Computed values

r²SCAN predicts that monoclinic Ag2Al2Se3Te (C2, monoclinic) (biaxially strained by -1% in the (001) plane) has a lowest zone-centre optic mode frequency (negative when imaginary) of 24.75 cm-1, a direction-averaged optical dielectric constant of 6.509 and a zero-frequency electronic refractive index (directional average) of 2.551.

r²SCAN predicts that tetragonal Zr4PdHg (P4/mmm, tetragonal) has a lowest zone-centre optic mode frequency (negative when imaginary) of 69.16 cm-1.

HSE06 predicts that B3P2Sb (P-4m2) has a lowest zone-centre optic mode frequency (negative when imaginary) of 106.9 cm-1.

MACE-MPA-0 (machine-learned potential) predicts that tetragonal Rb2ZnF4 (I4/mmm, tetragonal) (lattice fixed to that of Rb2CdF4) has a lowest zone-centre optic mode frequency (negative when imaginary) of -39.22 cm-1.

r²SCAN gives orthorhombic Mg2WO5 (Cmcm, orthorhombic) (remark: doubtful: two programs disagree under PBEsol) a lowest zone-centre optic mode frequency (negative when imaginary) of 15.39 cm-1.

PBEsol predicts that cubic TiNi4Ga (F-43m, cubic) has a lowest zone-centre optic mode frequency (negative when imaginary) of -78.51 cm-1.

PET-OMat-S (machine-learned potential) gives HfPd2Ag (P4/mmm) a lowest zone-centre optic mode frequency (negative when imaginary) of 26.43 cm-1.

PBEsol predicts that monoclinic Cs2Al2P2S (C2/m, monoclinic) (biaxially strained by -1% in the (001) plane) has a lowest zone-centre optic mode frequency (negative when imaginary) of 50.29 cm-1.

LDA gives tetragonal CsK2AsO4 (I-42m, tetragonal) a lowest zone-centre optic mode frequency (negative when imaginary) of 50.38 cm-1.

HSE06 predicts that tetragonal HfNbRuZn (I4/mmm, tetragonal) (under +3.38% shear between [001] and [110]) has a lowest zone-centre optic mode frequency (negative when imaginary) of 98.79 cm-1.

PBEsol predicts that rhombohedral Sn3NO4F3 (R3, rhombohedral) (pressure: 2.5 GPa) has a lowest zone-centre optic mode frequency (negative when imaginary) of 44.94 cm-1.

Stillinger-Weber (force field) predicts that rhombohedral Cd2Zn3SSe4 (R3m, rhombohedral) has a lowest zone-centre optic mode frequency (negative when imaginary) of 40.58 cm-1.